{"formula": "PbZr2O6", "sg": "Pbca, No. 61", "xc": "HSE06 hybrid DFT", "theoretical smallest valence-to-conduction band separation at the same k-point [eV]": 2.21}